Crystal	Case	Method	Remark	Core-level Cu 2p3/2 binding energy (from the Fermi level, calibrated to one measured line) [eV]	Core-level Cu 2p3/2 binding-energy shift (relative to the substrate's own line) [eV]
uncovered (111) face of copper	surface Cu atom (bonded to 9 Cu, and to Ge of the adsorbate; level with the adsorbate-free surface's top heavy atom) beside intact adsorbed GeH2, 1.14 nm⁻² coverage	PBEsol ΔSCF on r2SCAN+rVV10 geometries	its lab check passed, but had no case like this; at best metastable, as a reacted form is lower	932.88	0.07